1. Sr₃Zr₂RuO₉ (#123), Y(Sr) (site 1 of 2), substituted fraction x = 1/6: PBEsol+DMFT largest lasting moment of a d shell in the paramagnet 0.883 μB, largest instantaneous moment of a d shell 1.602 μB
2. NiCuTe₄ (#10): PBEsol+DMFT largest lasting moment of a d shell in the paramagnet 0.106 μB, largest instantaneous moment of a d shell 1.020 μB, mass enhancement of the quasiparticles 1.098
3. RuCo₆ (#166): PBEsol+DMFT largest lasting moment of a d shell in the paramagnet 0.732 μB, largest instantaneous moment of a d shell 1.612 μB
4. H₆Cu₃NiO₆Cl₂ (#166), neutral V(O), 36 atoms/cell: PBEsol+DMFT largest lasting moment of a d shell in the paramagnet 1.869 μB, largest instantaneous moment of a d shell 1.903 μB
5. V₄N₃, slab cut parallel to the (100) plane, about 8 Å thick, with niobium in place of the outermost vanadium: PBEsol+DMFT largest lasting moment of a d shell in the paramagnet 0.296 μB, largest instantaneous moment of a d shell 1.817 μB, mass enhancement of the quasiparticles 1.250
6. Fe₅Co (#123), neutral V(Co), 24 atoms/cell: PBEsol+DMFT largest lasting moment of a d shell in the paramagnet 2.070 μB, largest instantaneous moment of a d shell 2.504 μB
7. Ti₂CO, slab cut parallel to the (110) plane, about 8 Å thick, with vanadium in place of the outermost titanium: PBEsol+DMFT largest lasting moment of a d shell in the paramagnet 0.547 μB, largest instantaneous moment of a d shell 1.918 μB, mass enhancement of the quasiparticles 1.504
8. CrPt₄ (#12), neutral V(Cr), 30 atoms/cell: PBEsol+DMFT largest lasting moment of a d shell in the paramagnet 3.264 μB, largest instantaneous moment of a d shell 3.574 μB
9. Ti₃Pt₂PdZn₂Al (#38), Mn(Ti) (site 1 of 2), with 11.1% manganese: PBEsol+DMFT largest lasting moment of a d shell in the paramagnet 3.476 μB, largest instantaneous moment of a d shell 3.639 μB
10. FeCr₂Te₄ (#12): PBEsol+DMFT largest lasting moment of a d shell in the paramagnet 3.227 μB, largest instantaneous moment of a d shell 3.484 μB
11. FeSi-type RuSi (#198): PBEsol+DMFT largest lasting moment of a d shell in the paramagnet 0.054 μB, largest instantaneous moment of a d shell 1.418 μB
12. Y₃MnAl₃Si₂ (#189), (10-10) face, 5.9 Å thick: PBEsol+DMFT (remark: not the ground state) largest lasting moment of a d shell in the paramagnet 2.685 μB, largest instantaneous moment of a d shell 3.025 μB
13. TiMnTe₄ (#164): PBEsol+DMFT largest lasting moment of a d shell in the paramagnet 3.096 μB, largest instantaneous moment of a d shell 3.330 μB
14. Cs₂Ti₂TeSe₃ (#1): PBEsol+DMFT (remark: doubtful: the run may have ended in a false, metastable or unconverged electronic or spin state) largest lasting moment of a d shell in the paramagnet 0.959 μB, largest instantaneous moment of a d shell 1.676 μB
15. TlCdCrCl6 (P312): PBEsol+DMFT largest lasting moment of a d shell in the paramagnet 3.064 μB, largest instantaneous moment of a d shell 3.222 μB
16. cubic spinel MgV₂O₄: PBEsol+DMFT (remark: not the ground state) largest lasting moment of a d shell in the paramagnet 1.921 μB, largest instantaneous moment of a d shell 2.137 μB
17. YTiGe (#139), (100) face, 6.0 Å thick: PBEsol+DMFT largest lasting moment of a d shell in the paramagnet 0.823 μB, largest instantaneous moment of a d shell 1.824 μB, mass enhancement of the quasiparticles 1.371
18. Ir₅Rh₄ (#139), (100) face, 4.0 Å thick: PBEsol+DMFT largest lasting moment of a d shell in the paramagnet 0.238 μB, largest instantaneous moment of a d shell 1.316 μB, mass enhancement of the quasiparticles 1.191
19. Ta₂Pt₉Ni (#123): PBEsol+DMFT largest lasting moment of a d shell in the paramagnet 0.845 μB, largest instantaneous moment of a d shell 1.045 μB
20. Ni₂SnAs (#59), (001) face, 13.0 Å thick: PBEsol+DMFT largest lasting moment of a d shell in the paramagnet 0.052 μB, largest instantaneous moment of a d shell 0.986 μB, mass enhancement of the quasiparticles 1.220
21. ZrRhAl5 (P4/mmm): PBEsol+DMFT largest lasting moment of a d shell in the paramagnet 0.031 μB, largest instantaneous moment of a d shell 1.073 μB
22. Mn2CoAl (F-43m), W substituting for Mn (next to 4 Co and 4 Mn), 1 in 16: PBEsol+DMFT largest lasting moment of a d shell in the paramagnet 3.241 μB, largest instantaneous moment of a d shell 3.479 μB
23. Fe8S4TeSe3 (I4mm): PBEsol+DMFT largest lasting moment of a d shell in the paramagnet 0.374 μB, largest instantaneous moment of a d shell 1.849 μB, mass enhancement of the quasiparticles 1.569
24. Rb₃NiO₂, slab cut parallel to the (100) plane, about 9 Å thick, with cesium in place of the outermost rubidium: PBEsol+DMFT largest lasting moment of a d shell in the paramagnet 1.027 μB, largest instantaneous moment of a d shell 1.179 μB
25. HfFe6Ge4Si2 (P6/mmm), Zn substituting for Fe, 1 in 18: PBEsol+DMFT largest lasting moment of a d shell in the paramagnet 1.271 μB, largest instantaneous moment of a d shell 2.023 μB
26. Ti₂NbRu₆Al₃ (#164): PBEsol+DMFT largest lasting moment of a d shell in the paramagnet 0.093 μB, largest instantaneous moment of a d shell 1.652 μB
27. MoWCoNi₄Cu (#107): PBEsol+DMFT largest lasting moment of a d shell in the paramagnet 1.027 μB, largest instantaneous moment of a d shell 2.037 μB, mass enhancement of the quasiparticles 1.416
28. Ba₂NiTe₄O₁₀Cl₂ (#2): PBEsol+DMFT largest lasting moment of a d shell in the paramagnet 1.869 μB, largest instantaneous moment of a d shell 1.905 μB
29. Sr3Mn2O7 (I4/mmm), Fe substituting for Mn, 1 in 8: PBEsol+DMFT (remark: not the ground state) largest lasting moment of a d shell in the paramagnet 3.507 μB, largest instantaneous moment of a d shell 3.685 μB
30. VMnAl₂ (#123), neutral Mn(V), 32 atoms/cell: PBEsol+DMFT largest lasting moment of a d shell in the paramagnet 2.703 μB, largest instantaneous moment of a d shell 3.059 μB
31. YCu₂O₄ (#15), Ag(Cu), substituted fraction x = 1/8: PBEsol+DMFT largest lasting moment of a d shell in the paramagnet 0.688 μB, largest instantaneous moment of a d shell 0.901 μB
32. Co₂CuAl₂ (#139): PBEsol+DMFT largest lasting moment of a d shell in the paramagnet 0.558 μB, largest instantaneous moment of a d shell 1.464 μB, mass enhancement of the quasiparticles 2.056